DFT results

Compound & Space group & Case & Method & Result \\
\hline
tetragonal CaIr$_2$In$_7$ & I4/mmm, #139 & (100) slab, 6.8 Å thick layer & GGA-PBEsol & calculated band gap 0.00 eV \\
rocksalt strontium polonide & - & (001) slab, 16.9 Å thick layer & r²SCAN & electron affinity 2.44 eV \\